r²SCANh predicts that ZnBa₂TeO₆ (space group #12) has a static dielectric constant ε0 of 17.8.
Meep, on r²SCAN predicts that ordered Mg₀.₇₅Cd₀.₂₅Rh (space group #166) has a photomask dense-line image contrast of 95.7 % and a mask ΔBF between two pitches of 12.6 nm.
anisotropic Eliashberg theory in r²SCAN gives intermetallic Cu₈Al (space group #139) an anisotropic Migdal–Eliashberg critical temperature Tc (r²SCAN, SOC-corrected where applicable) of 0.0 K.
DFT-r2SCAN predicts that the aluminum chromium oxide Al₃CrO₆ (space group #146) (remark: without LO-TO splitting) has a top zone-centre optical mode of 741 1/cm.